{"formula": "MgZnO2 (Pmc21) with 12.5% of the Mg sites occupied by Zr (2.6×10²¹ cm⁻³)", "case": "ordered alloy, periodic array of neutral dopants, at the undoped r2SCAN lattice, site symmetry m", "xc": "r²SCAN", "remark": "not checked against measurements; the host is distorted throughout the cell; another form is close in energy, and other methods may prefer it", "strain along the a axis on full cell relaxation [%]": 0.012, "strain along the b axis on full cell relaxation [%]": 1.893, "lattice strain Δc/c₀ at zero stress [%]": 1.260, "linear lattice strain per unit dopant concentration [Å³]": 3.99, "theoretical bandgap shift caused solely by the dopants' lattice strain [eV]": -0.127}